DFT results

PBEsol+D3 gives C4H6N4O3Se2 (P-1) (-0.8% equibiaxial strain in (100)) a theoretical Eg (direct) of 3.183 eV.